Relaxed structures from a DFT study of interstitial H near the interface of HfO2 on Ge(001)

They can include metastable forms and reference structures, such as a clean host or a free molecule. Learned potentials proposed many of the starting structures, and made any amorphous part.

A periodic cell (Ge88H5Hf37O86, charge -1), relaxed in r2SCAN:
216
Lattice="11.3521 0 0 0 11.3521 0 -0.0988 -0.4446 27.7928" pbc="T T T"
Ge 11.071 8.831 0.352
Ge 0.364 2.437 0.475
Ge 8.12 5.52 0.548
Ge 5.826 7.959 0.53
Ge 2.643 0.028 0.639
Ge 5.101 3.257 0.728
Ge 3.274 5.006 0.661
Ge 8.138 0.519 0.773
H 6.938 1.458 1.1
Ge 9.825 7.058 1.627
Ge 7.093 9.805 1.686
Ge 4.181 1.37 1.962
Ge 10.007 1.391 1.993
Ge 1.439 4.085 1.955
Ge 4.156 6.908 1.958
Ge 1.254 9.88 1.962
Ge 6.922 4.128 2.106
Ge 11.26 5.624 3.137
Ge 8.479 8.421 3.208
Ge 5.643 11.192 3.208
Ge 2.741 8.434 3.277
Ge 8.526 2.789 3.388
Ge 2.759 2.686 3.46
Ge 5.606 5.638 3.484
Ge 11.299 11.274 3.451
Ge 7.06 1.272 4.674
Ge 9.904 4.278 4.742
Ge 1.331 6.977 4.66
Ge 9.841 9.81 4.741
Ge 4.202 9.856 4.701
Ge 4.191 4.144 4.81
Ge 7.07 7.094 4.766
Ge 1.353 1.325 4.879
Ge 5.665 2.711 6.132
Ge 2.751 5.591 6.133
Ge 11.297 8.395 6.115
Ge 8.446 11.251 6.144
Ge 11.29 2.816 6.194
Ge 8.482 5.667 6.179
Ge 5.624 8.477 6.168
Ge 2.821 11.249 6.202
Ge 7.064 4.172 7.539
Ge 4.183 7.011 7.536
Ge 1.367 9.804 7.549
Ge 4.263 1.332 7.601
Ge 9.859 1.343 7.557
Ge 1.384 4.212 7.614
Ge 9.912 7.04 7.622
Ge 7.06 9.872 7.605
Ge 11.304 -0.101 8.938
Ge 5.613 5.587 8.938
Ge 5.674 -0.075 9.035
Ge 2.835 2.779 8.99
Ge 8.484 2.789 8.984
Ge -0.03 5.616 9.037
Ge 2.769 8.397 8.98
Ge 8.511 8.487 9.027
Ge 1.38 1.32 10.317
Ge 7.053 7.014 10.324
Ge 7.108 1.371 10.427
Ge 4.226 4.213 10.444
Ge 9.934 4.163 10.43
Ge 4.208 9.812 10.352
Ge 1.356 7.045 10.483
Ge 9.948 9.895 10.492
Ge 2.78 -0.103 11.705
Ge 8.5 5.66 11.747
Ge 5.621 8.387 11.747
Ge 0.021 2.687 11.808
Ge 5.669 2.764 11.823
Ge 8.595 0.046 11.893
Ge 2.734 5.583 11.877
Ge 0.001 8.485 11.986
Ge 7.047 9.929 13.05
Ge 4.133 1.335 13.102
Ge 7.247 4.101 13.155
Ge 4.189 6.992 13.232
Ge 1.32 4.141 13.289
Ge 9.887 7 13.328
Ge 1.486 9.971 13.357
Ge 10.069 1.365 13.454
Ge 5.87 5.658 14.331
Ge 5.522 -0.133 14.411
Ge 10.814 5.103 14.523
Ge 8.187 8.37 14.503
Ge 2.684 2.575 14.617
Ge 9.109 3.314 14.598
Ge 3.214 8.775 14.607
O 6.773 7.227 14.716
Ge 0.357 0.166 14.971
O 4.445 10.014 15.239
H 6.307 0.606 15.505
O 1.596 1.41 15.588
O 3.901 3.103 15.709
H 11.266 5.354 15.949
O 5.869 5.264 16.06
O 3.083 5.636 16.188
O 2.692 8.438 16.215
O 8.04 8.812 16.216
O 8.721 3.049 16.299
O 11.014 10.806 16.402
O 8.512 5.945 16.69
Hf 6.673 7.14 16.884
O 0.188 7.812 16.923
Hf 4.134 4.381 17.328
O 4.995 7.985 17.314
O 4.358 0.676 17.421
Hf 1.987 6.817 17.368
O 2.219 10.616 17.424
O 8.233 0.543 17.513
O 5.886 3.033 17.453
Hf 7.589 4.21 17.535
Hf 4.18 9.795 17.529
O 6.189 10.357 17.754
Hf 2.457 1.201 17.897
O 2.367 3.243 17.854
O 0.375 5.605 17.922
Hf 0.498 9.583 17.94
Hf 6.281 1.128 17.997
Hf 9.959 6.792 18.113
Hf 8.244 9.899 18.087
O 6.024 5.596 18.408
O 9.947 8.825 18.433
O 7.712 7.743 18.546
O 0.48 1.235 18.644
Hf 9.747 1.558 18.623
O 3.001 5.577 18.739
O 2.021 8.262 18.837
O 10.499 3.52 18.914
O 8.022 2.707 19.007
O 8.522 5.259 19.028
Hf 1.04 4.117 19.127
O 9.742 -0.306 19.349
O 4.073 9.867 19.583
O 5.775 0.86 19.893
O 2.86 1.048 19.876
O 4.298 3.635 19.867
O 0.883 10.235 19.877
Hf 6.931 6.476 19.962
O 7.556 10.055 20.007
O 10.37 6.678 20.052
Hf 9.15 3.95 20.506
O 5.971 8.119 20.591
Hf 0.852 0.803 20.732
Hf 3.487 5.367 20.732
Hf 2.433 9.079 20.729
O 10.028 1.835 20.762
O 1.227 2.824 20.776
O 1.396 5.338 20.784
Hf 5.696 10.21 20.782
Hf 4.45 2.014 20.941
Hf 9.194 10.272 21.154
O 3.358 7.293 21.288
O 7.951 5.438 21.369
O 5.434 5.734 21.454
O 10.547 4.514 21.824
Hf 10.881 6.717 21.942
O 9.344 8.447 21.966
O 8.119 3.057 22.136
O 0.826 8.361 22.084
O 4.083 9.499 22.109
O 1.925 10.859 22.072
O 10.772 -0.184 22.197
O 8.149 0.155 22.3
O 5.361 0.293 22.331
Hf 5.102 7.681 22.413
O 3.208 1.74 22.516
O 5.378 3.118 22.52
Hf 1.07 3.968 22.49
O 3.108 4.371 22.473
Hf 6.77 4.522 22.742
Hf 9.555 1.763 22.815
O 6.69 9.238 22.768
O 0.244 2.125 23.251
Hf 3.557 -0.125 23.376
O 0.832 5.827 23.422
O 6.722 6.662 23.428
Hf 0.53 9.872 23.426
O 9.543 6.42 23.505
Hf 8.305 8.124 23.779
Hf 6.736 -0.206 23.91
Hf 3.856 3.177 23.973
O 4.563 7.479 24.356
O 10.244 9.082 24.415
O 2.319 9.864 24.381
O 8.864 0.837 24.541
O 9.481 3.272 24.472
O 1.838 3.684 24.556
O 7.301 4.458 24.725
O 4.928 10.41 24.693
O 6.407 1.64 24.825
O 3.001 1.373 24.933
O 4.786 4.723 24.85
O 0.085 -0.019 25.003
O 7.86 9.782 25.015
Hf 1.034 1.787 25.147
Hf 9.304 5.288 25.137
Hf 1.46 5.702 25.379
Hf 5.988 6.264 25.351
Hf 8.027 2.425 25.619
O 8.057 6.903 25.551
Hf 3.62 8.855 25.605
O 2.173 7.487 25.736
Hf 9.627 10.582 25.688
O 11.002 5.64 26.078
O 11.229 2.51 26.64
O 5.177 7.792 26.678
O 8.441 0.667 26.922
O 2.562 4.865 26.874
O 8.53 4.075 26.964
H 0.453 7.845 26.994
H 5.498 2.447 27.103
O 3.346 9.915 27.286
O 9.97 9.703 27.476
O 1.48 0.797 27.599
O 6.601 6.013 27.642

A periodic cell (Ge88H5Hf37O86, charge -1), relaxed in r2SCAN:
216
Lattice="11.3521 0 0 0 11.3521 0 -0.0988 -0.4446 27.7928" pbc="T T T"
Ge 11.078 8.83 0.426
Ge 0.414 2.488 0.474
Ge 8.155 5.508 0.523
Ge 5.888 7.957 0.485
Ge 2.698 0.08 0.575
Ge 5.144 3.247 0.637
Ge 8.761 0.025 0.669
Ge 3.341 5.028 0.674
Ge 9.84 7.038 1.65
Ge 7.116 9.784 1.706
Ge 4.231 1.38 1.91
Ge 1.329 9.923 1.939
Ge 10.165 1.405 2.046
Ge 1.504 4.111 1.971
Ge 4.243 6.915 1.964
Ge 6.948 4.077 2.062
Ge 11.327 5.649 3.152
Ge 8.536 8.43 3.243
Ge 5.656 11.176 3.155
Ge 8.624 2.798 3.314
Ge 2.791 8.431 3.254
H 5.905 2.622 3.501
Ge 2.827 2.681 3.453
Ge 5.675 5.612 3.473
Ge 0.04 11.249 3.507
Ge 6.844 1.555 4.451
Ge 9.983 4.254 4.721
Ge 1.374 7.01 4.669
Ge 4.258 9.835 4.684
Ge 4.25 4.143 4.82
Ge 7.116 7.076 4.767
Ge 9.856 9.848 4.79
Ge 1.435 1.331 4.898
Ge 8.363 0.022 6.007
Ge 2.789 5.603 6.116
Ge 11.327 8.411 6.123
Ge 5.664 2.743 6.239
Ge -0.02 2.792 6.21
Ge 8.527 5.633 6.162
Ge 5.676 8.469 6.174
Ge 2.889 11.241 6.208
Ge 9.855 1.303 7.527
Ge 4.214 7.017 7.541
Ge 1.425 4.21 7.601
Ge 7.109 4.182 7.586
Ge 9.941 7.024 7.608
Ge 1.407 9.809 7.556
Ge 7.132 9.906 7.557
Ge 4.288 1.316 7.655
Ge -0.028 -0.098 8.936
Ge 5.713 -0.111 9.034
Ge 2.844 2.769 9.008
Ge 8.53 2.771 8.995
Ge 0.001 5.603 9.022
Ge 5.641 5.596 8.958
Ge 2.799 8.4 8.997
Ge 8.525 8.481 8.999
Ge 1.393 1.314 10.338
Ge 7.073 7.025 10.335
Ge 7.118 1.355 10.419
Ge 4.246 4.205 10.449
Ge 9.971 4.16 10.431
Ge 4.232 9.821 10.38
Ge 1.369 7.029 10.476
Ge 9.958 9.878 10.474
Ge 2.802 -0.089 11.746
Ge 8.532 5.662 11.74
Ge 0.033 2.674 11.825
Ge 5.688 2.753 11.827
Ge 5.631 8.378 11.768
Ge 8.584 0.02 11.878
Ge 2.744 5.567 11.878
Ge 0.002 8.461 11.97
Ge 7.29 4.086 13.134
Ge 7.055 9.907 13.072
Ge 4.159 1.356 13.167
Ge 4.195 6.969 13.239
Ge 1.328 4.135 13.309
Ge 9.896 6.991 13.346
Ge 1.483 9.925 13.338
Ge 10.044 1.338 13.424
Ge 5.897 5.627 14.3
Ge 5.508 -0.183 14.437
Ge 10.816 5.088 14.542
Ge 8.19 8.353 14.541
Ge 9.123 3.284 14.61
Ge 3.184 8.729 14.627
Ge 2.624 2.537 14.682
O 6.763 7.211 14.705
Ge 0.265 0.078 14.908
O 4.386 9.992 15.24
O 1.481 1.336 15.534
H 6.311 0.482 15.573
O 5.844 5.182 16.017
H 11.261 5.347 15.968
O 3.536 2.841 16.124
O 2.581 8.451 16.229
O 8.709 2.998 16.319
O 7.985 8.799 16.254
O 10.879 10.788 16.342
O 2.993 5.625 16.356
O 8.454 5.918 16.671
Hf 6.564 7.099 16.854
O 0.001 7.902 17.015
O 4.942 8.046 17.2
O 4.308 0.528 17.336
Hf 1.819 6.895 17.427
O 8.068 0.482 17.485
O 5.767 3.01 17.502
Hf 7.48 4.162 17.465
Hf 3.971 4.392 17.546
O 2.065 10.638 17.535
Hf 4.001 9.794 17.557
Hf 2.409 1.302 17.715
O 0.245 5.636 17.921
Hf 6.192 1.086 17.957
Hf 0.232 9.702 18.039
O 2.185 3.324 18.107
Hf 9.812 6.704 18.188
Hf 8.155 9.806 18.152
O 6.09 10.263 18.189
O 5.817 5.604 18.363
Hf 9.716 1.539 18.504
O 7.587 7.692 18.524
O 0.481 1.198 18.572
O 9.84 8.607 18.827
O 2.792 5.668 18.891
O 1.856 8.319 18.893
O 9.841 10.886 18.851
O 8.017 2.693 18.973
O 10.441 3.466 18.964
O 8.303 5.236 18.966
Hf 0.885 4.262 19.291
O 3.937 9.879 19.573
O 2.869 1.118 19.751
O 5.739 0.957 19.856
O 4.236 3.748 19.866
Hf 6.762 6.425 19.93
O 0.578 10.209 20.057
O 7.732 10.172 20.129
O 10.22 6.128 20.172
Hf 9.05 4.01 20.466
O 5.946 8.151 20.505
O 10.062 1.371 20.604
Hf 5.729 10.229 20.577
Hf 0.981 0.851 20.661
O 1.238 2.87 20.824
Hf 3.391 5.424 20.848
Hf 2.407 9.094 20.752
Hf 4.419 2.076 20.897
O 1.237 5.44 21.005
Hf 9.562 10.394 20.963
O 7.84 5.43 21.332
O 3.336 7.35 21.328
O 5.356 5.77 21.472
O 10.445 3.925 21.913
Hf 10.972 6.737 21.934
O 9.534 8.573 21.898
O 8.049 3.006 22.043
O 4.171 9.544 22.036
O 2.014 10.838 21.982
O 0.891 8.314 22.128
O 5.426 0.322 22.217
O 10.904 -0.137 22.358
O 8.364 0.139 22.358
Hf 5.156 7.755 22.401
O 3.203 1.747 22.472
O 5.335 3.138 22.504
O 3.035 4.389 22.535
Hf 1.008 3.886 22.628
Hf 9.661 1.837 22.746
O 6.744 9.216 22.714
Hf 6.768 4.491 22.763
Hf 3.645 -0.122 23.295
O 0.346 2.049 23.394
O 9.534 6.431 23.356
O 6.764 6.699 23.368
Hf 0.598 9.871 23.448
O 0.646 5.721 23.513
Hf 8.377 8.195 23.641
Hf 6.803 -0.195 23.736
Hf 3.851 3.205 23.981
O 4.591 7.48 24.32
O 2.437 9.867 24.289
O 9.53 3.395 24.414
O 10.333 9.048 24.432
O 9.308 0.963 24.616
O 5.005 10.427 24.614
O 6.737 1.613 24.745
O 1.865 3.686 24.669
O 7.364 4.555 24.716
O 4.862 4.727 24.797
O 3.11 1.391 24.913
O 7.975 9.881 24.886
O 0.296 -0.155 25.131
Hf 9.354 5.376 25.072
Hf 1.131 1.711 25.247
Hf 6.073 6.302 25.292
Hf 1.445 5.727 25.442
O 8.124 7.007 25.457
Hf 8.275 2.414 25.65
Hf 3.67 8.867 25.554
Hf 9.722 10.613 25.595
O 2.172 7.528 25.666
O 10.992 5.734 26.151
O 11.168 2.475 26.64
O 5.227 7.819 26.644
O 8.625 4.118 26.93
O 2.575 4.972 26.926
H 0.293 8.046 26.895
O 8.516 0.589 26.989
H 5.498 2.451 26.997
O 3.353 9.949 27.211
O 1.563 0.898 27.535
O 6.689 6.052 27.572
O 9.861 9.772 27.584

A periodic cell (Ge88H5Hf37O86, charge -1), relaxed in r2SCAN:
216
Lattice="11.3521 0 0 0 11.3521 0 -0.0988 -0.4446 27.7928" pbc="T T T"
Ge 11.074 8.842 0.401
Ge 0.39 2.487 0.454
Ge 8.183 5.526 0.502
Ge 5.883 7.925 0.465
Ge 8.74 0.017 0.639
Ge 2.682 0.081 0.559
Ge 5.153 3.252 0.643
Ge 3.346 5.023 0.652
Ge 9.849 7.061 1.634
Ge 7.085 9.755 1.628
Ge 4.208 1.395 1.897
Ge 1.493 4.123 1.931
Ge 1.313 9.932 1.93
Ge 10.115 1.418 2.023
Ge 6.96 4.117 2.033
Ge 4.237 6.908 1.955
Ge 0.003 5.689 3.123
Ge 5.619 11.135 3.053
Ge 8.485 8.42 3.209
Ge 2.799 8.451 3.25
Ge 8.569 2.802 3.306
Ge 2.79 2.688 3.433
Ge 5.659 5.604 3.474
Ge 0.014 11.274 3.49
H 6.684 0.598 3.822
Ge 9.976 4.301 4.649
Ge 1.394 7.031 4.661
Ge 9.871 9.793 4.736
Ge 4.256 9.861 4.67
Ge 4.189 4.161 4.803
Ge 7.109 7.062 4.771
Ge 1.417 1.334 4.898
Ge 7.798 2.018 5.463
Ge 2.772 5.613 6.133
Ge 11.325 8.394 6.122
Ge 5.617 2.763 6.177
Ge 11.297 2.81 6.177
Ge 8.518 5.613 6.16
Ge 5.651 8.463 6.152
Ge 2.873 11.239 6.203
Ge 8.518 11.2 6.187
Ge 4.271 1.334 7.625
Ge 9.926 1.305 7.598
Ge 1.402 4.201 7.595
Ge 7.046 4.198 7.576
Ge 4.205 7.025 7.559
Ge 9.924 7.017 7.605
Ge 1.401 9.804 7.564
Ge 7.081 9.849 7.61
Ge 0.026 -0.106 8.995
Ge 5.69 -0.085 9.033
Ge 2.838 2.773 9.008
Ge 8.499 2.779 8.966
Ge -0.016 5.597 9.022
Ge 5.635 5.63 8.988
Ge 2.785 8.399 9
Ge 8.523 8.461 9.033
Ge 1.425 1.318 10.377
Ge 7.117 1.362 10.419
Ge 9.945 4.152 10.423
Ge 7.063 7.033 10.378
Ge 4.222 9.827 10.379
Ge 4.235 4.219 10.454
Ge 1.355 7.022 10.476
Ge 9.964 9.873 10.492
Ge 2.817 -0.089 11.773
Ge 0.019 2.676 11.821
Ge 5.681 2.757 11.826
Ge 8.524 5.65 11.756
Ge 5.621 8.396 11.782
Ge 8.576 0.017 11.879
Ge 2.726 5.563 11.883
Ge -0.008 8.447 11.981
Ge 7.048 9.916 13.086
Ge 4.171 1.36 13.183
Ge 7.283 4.075 13.152
Ge 4.183 6.969 13.235
Ge 1.309 4.135 13.312
Ge 1.477 9.918 13.339
Ge 10.038 1.337 13.421
Ge 9.889 6.978 13.359
Ge 5.882 5.623 14.297
Ge 5.507 -0.181 14.458
Ge 8.179 8.344 14.539
Ge 9.119 3.27 14.632
Ge 10.804 5.078 14.559
Ge 3.175 8.724 14.627
Ge 2.614 2.536 14.675
O 6.749 7.206 14.705
Ge 0.256 0.072 14.898
O 4.379 9.986 15.244
O 1.473 1.33 15.525
H 6.31 0.468 15.602
O 5.821 5.181 16.017
H 11.251 5.336 15.984
O 3.522 2.837 16.122
O 2.568 8.448 16.229
O 8.725 2.978 16.349
O 2.972 5.621 16.35
O 7.976 8.787 16.254
O 10.865 10.787 16.332
O 8.436 5.904 16.669
Hf 6.549 7.092 16.853
O -0.02 7.902 17.013
O 4.926 8.035 17.204
O 4.289 0.52 17.328
Hf 1.802 6.892 17.422
O 8.049 0.476 17.474
O 5.758 3.003 17.492
Hf 7.47 4.154 17.466
Hf 3.957 4.39 17.537
O 2.047 10.635 17.53
Hf 3.983 9.785 17.554
Hf 2.391 1.3 17.699
Hf 6.173 1.076 17.943
O 0.226 5.639 17.925
Hf 0.216 9.703 18.029
O 2.166 3.322 18.097
Hf 8.14 9.803 18.143
Hf 9.792 6.706 18.191
O 6.076 10.254 18.18
O 5.804 5.596 18.363
Hf 9.699 1.542 18.48
O 7.58 7.681 18.521
O 0.465 1.198 18.56
O 9.827 8.609 18.835
O 9.826 10.888 18.829
O 2.777 5.666 18.883
O 1.844 8.319 18.887
O 8.002 2.685 18.979
O 10.425 3.463 18.96
O 8.289 5.228 18.967
Hf 0.869 4.255 19.283
O 3.926 9.877 19.57
O 2.852 1.113 19.737
O 5.724 0.948 19.845
O 4.219 3.745 19.847
Hf 6.75 6.414 19.929
O 0.555 10.205 20.051
O 7.724 10.166 20.119
O 10.198 6.131 20.17
Hf 9.031 3.997 20.464
O 5.934 8.143 20.496
Hf 0.965 0.849 20.648
O 10.053 1.363 20.591
Hf 5.721 10.222 20.57
Hf 2.395 9.09 20.743
O 1.23 2.866 20.815
Hf 3.378 5.421 20.836
Hf 4.402 2.069 20.872
Hf 9.56 10.385 20.941
O 1.22 5.438 20.999
O 7.817 5.41 21.333
O 3.323 7.346 21.319
O 5.339 5.764 21.469
O 10.434 3.912 21.903
Hf 10.964 6.737 21.923
O 9.526 8.567 21.887
O 4.159 9.536 22.03
O 2.003 10.834 21.972
O 8.039 2.994 22.051
O 0.883 8.311 22.121
O 5.418 0.311 22.207
O 10.891 -0.143 22.349
O 8.356 0.128 22.342
Hf 5.146 7.748 22.393
O 3.197 1.737 22.458
O 5.324 3.122 22.471
O 3.021 4.379 22.519
Hf 0.995 3.881 22.619
Hf 9.657 1.825 22.728
O 6.734 9.211 22.701
Hf 6.746 4.476 22.769
Hf 3.639 -0.132 23.283
O 9.527 6.429 23.343
O 0.344 2.039 23.378
O 6.761 6.695 23.359
Hf 0.591 9.869 23.438
O 0.632 5.714 23.512
Hf 8.37 8.194 23.626
Hf 6.8 -0.194 23.721
Hf 3.846 3.189 23.952
O 4.583 7.473 24.311
O 2.429 9.862 24.284
O 9.546 3.395 24.407
O 10.323 9.046 24.419
O 9.286 0.963 24.596
O 4.998 10.418 24.605
O 6.721 1.62 24.725
O 1.863 3.68 24.656
O 7.384 4.538 24.72
O 4.899 4.715 24.718
O 3.108 1.384 24.9
O 7.964 9.875 24.873
O 0.285 -0.155 25.117
Hf 9.369 5.372 25.054
Hf 1.129 1.707 25.232
Hf 6.078 6.295 25.276
Hf 1.447 5.724 25.43
O 8.123 6.997 25.448
Hf 3.669 8.865 25.545
Hf 8.264 2.427 25.625
Hf 9.71 10.617 25.574
O 2.166 7.526 25.662
O 11 5.727 26.152
O 11.157 2.469 26.616
O 5.214 7.791 26.629
O 8.638 4.105 26.933
O 2.628 4.964 26.884
H 0.3 8.05 26.877
O 8.5 0.587 26.965
H 5.539 2.423 27.023
O 3.361 9.955 27.206
O 1.56 0.905 27.52
O 6.683 6.02 27.553
O 9.86 9.78 27.559

A periodic cell (Ge88H5Hf37O86, net moment 1 μB), relaxed in r2SCAN:
216
Lattice="11.3521 0 0 0 11.3521 0 -0.0988 -0.4446 27.7928" pbc="T T T"
Ge 11.055 8.836 0.394
Ge 2.64 0.064 0.538
Ge 0.368 2.495 0.455
Ge 8.18 5.505 0.501
Ge 5.889 7.89 0.455
Ge 8.722 0.028 0.635
Ge 5.164 3.243 0.646
Ge 3.343 5.013 0.655
Ge 9.831 7.056 1.645
Ge 7.095 9.725 1.599
Ge 4.166 1.387 1.855
Ge 1.499 4.103 1.948
Ge 1.299 9.911 1.926
Ge 10.088 1.427 2.039
Ge 4.229 6.904 1.951
Ge 6.965 4.11 2.056
Ge 5.446 10.967 2.88
Ge 11.326 5.65 3.132
Ge 2.752 8.403 3.24
Ge 8.49 8.443 3.229
Ge 2.82 2.684 3.45
Ge 8.578 2.828 3.371
Ge 5.67 5.622 3.468
Ge 0.022 11.286 3.476
H 6.484 0.533 3.883
Ge 9.976 4.295 4.715
Ge 1.366 6.992 4.673
Ge 4.205 9.808 4.651
Ge 9.881 9.839 4.747
Ge 4.245 4.157 4.807
Ge 7.115 7.077 4.771
Ge 1.428 1.334 4.892
Ge 7.315 1.52 4.976
Ge 2.802 5.608 6.136
Ge -0.018 8.417 6.126
Ge 5.668 8.483 6.145
Ge 8.568 -0.082 6.247
Ge -0.007 2.823 6.191
Ge 5.699 2.805 6.235
Ge 8.537 5.662 6.177
Ge 2.892 11.25 6.191
Ge 4.306 1.336 7.617
Ge 9.96 1.368 7.628
Ge 1.435 4.22 7.611
Ge 7.114 4.234 7.608
Ge 4.227 7.039 7.551
Ge 9.95 7.048 7.623
Ge 1.421 9.822 7.559
Ge 7.092 9.877 7.605
Ge 0.036 -0.09 8.993
Ge 5.705 -0.077 9.042
Ge 2.871 2.783 9.002
Ge 8.527 2.805 9.015
Ge 0.012 5.62 9.027
Ge 5.653 5.639 8.987
Ge 2.804 8.413 9.002
Ge 8.538 8.489 9.031
Ge 1.445 1.335 10.37
Ge 7.128 1.369 10.429
Ge 9.984 4.185 10.444
Ge 7.085 7.049 10.372
Ge 4.237 9.837 10.386
Ge 4.257 4.225 10.456
Ge 1.378 7.042 10.484
Ge 9.973 9.895 10.496
Ge 2.831 -0.077 11.773
Ge 0.051 2.695 11.828
Ge 5.697 2.769 11.833
Ge 8.549 5.68 11.761
Ge 5.639 8.406 11.784
Ge 8.592 0.035 11.89
Ge 2.75 5.579 11.884
Ge 0.011 8.47 11.982
Ge 7.305 4.094 13.138
Ge 7.063 9.927 13.09
Ge 4.183 1.373 13.185
Ge 4.203 6.981 13.241
Ge 1.336 4.154 13.32
Ge 1.495 9.932 13.343
Ge 10.06 1.353 13.421
Ge 9.911 7.003 13.367
Ge 5.905 5.634 14.293
Ge 5.519 -0.169 14.462
Ge 8.195 8.359 14.546
Ge 9.134 3.29 14.617
Ge 10.824 5.098 14.56
Ge 3.19 8.733 14.633
Ge 2.628 2.547 14.683
O 6.767 7.219 14.695
Ge 0.271 0.083 14.904
O 4.383 10.004 15.239
O 1.483 1.344 15.524
H 6.325 0.478 15.602
O 5.844 5.184 16.006
H 11.269 5.345 15.989
O 3.539 2.848 16.122
O 2.571 8.454 16.226
O 8.716 2.991 16.32
O 7.987 8.798 16.255
O 10.873 10.796 16.328
O 2.984 5.63 16.354
O 8.449 5.916 16.662
Hf 6.557 7.099 16.85
O -0.018 7.908 17.013
O 4.94 8.057 17.178
O 4.3 0.532 17.338
Hf 1.804 6.896 17.424
O 8.055 0.48 17.475
O 5.761 3.014 17.495
Hf 7.473 4.161 17.455
Hf 3.959 4.394 17.545
O 2.055 10.639 17.529
Hf 3.994 9.799 17.559
Hf 2.397 1.302 17.716
O 0.229 5.64 17.918
Hf 6.186 1.092 17.959
Hf 0.222 9.706 18.033
O 2.166 3.325 18.095
Hf 8.142 9.806 18.148
Hf 9.796 6.71 18.189
O 6.08 10.265 18.19
O 5.802 5.608 18.352
Hf 9.705 1.538 18.487
O 7.581 7.687 18.519
O 0.469 1.195 18.566
O 9.832 8.609 18.846
O 9.831 10.885 18.829
O 2.774 5.668 18.887
O 1.843 8.322 18.887
O 8.002 2.685 18.964
O 10.426 3.463 18.954
O 8.287 5.231 18.959
Hf 0.869 4.26 19.283
O 3.927 9.876 19.572
O 2.853 1.11 19.747
O 4.219 3.744 19.849
O 5.73 0.955 19.857
Hf 6.748 6.416 19.924
O 0.557 10.206 20.055
O 7.726 10.165 20.123
O 10.2 6.122 20.166
Hf 9.032 3.999 20.456
O 5.935 8.143 20.498
O 10.051 1.363 20.592
Hf 5.722 10.223 20.572
Hf 0.965 0.849 20.658
Hf 2.394 9.088 20.747
O 1.231 2.868 20.814
Hf 3.376 5.418 20.841
Hf 4.401 2.07 20.881
Hf 9.563 10.371 20.94
O 1.218 5.438 21.004
O 7.817 5.409 21.326
O 3.322 7.343 21.32
O 5.339 5.762 21.465
O 10.43 3.916 21.898
Hf 10.957 6.733 21.921
O 9.521 8.558 21.892
O 8.037 2.99 22.043
O 4.156 9.533 22.033
O 1.998 10.83 21.98
O 0.877 8.307 22.121
O 5.414 0.306 22.214
O 10.885 -0.15 22.348
O 8.352 0.12 22.346
Hf 5.144 7.744 22.392
O 3.197 1.732 22.468
O 5.319 3.125 22.478
O 3.018 4.378 22.527
Hf 0.989 3.882 22.616
Hf 9.65 1.818 22.721
O 6.732 9.202 22.709
Hf 6.75 4.471 22.759
Hf 3.633 -0.14 23.288
O 9.518 6.425 23.343
O 0.339 2.033 23.366
O 6.756 6.68 23.363
Hf 0.584 9.863 23.439
O 0.619 5.712 23.519
Hf 8.365 8.189 23.632
Hf 6.795 -0.199 23.722
Hf 3.837 3.183 23.959
O 4.575 7.46 24.311
O 2.421 9.848 24.287
O 9.548 3.392 24.403
O 10.314 9.043 24.425
O 9.269 0.964 24.597
O 4.989 10.408 24.61
O 6.7 1.614 24.723
O 1.851 3.677 24.657
O 7.381 4.516 24.72
O 4.884 4.701 24.748
O 3.085 1.38 24.911
O 7.955 9.869 24.883
Hf 9.369 5.369 25.048
O 0.273 -0.155 25.113
Hf 1.11 1.711 25.224
Hf 6.068 6.279 25.272
Hf 1.436 5.716 25.432
O 8.114 6.98 25.458
Hf 3.664 8.853 25.539
Hf 8.242 2.439 25.606
Hf 9.699 10.618 25.572
O 2.162 7.513 25.677
O 10.99 5.728 26.161
O 11.153 2.494 26.624
O 5.212 7.773 26.631
O 8.641 4.087 26.943
O 2.607 4.942 26.897
H 0.279 8.048 26.868
O 8.488 0.592 26.97
H 5.565 2.425 27.029
O 3.341 9.948 27.199
O 1.488 0.871 27.523
O 6.663 5.965 27.557
O 9.848 9.786 27.574
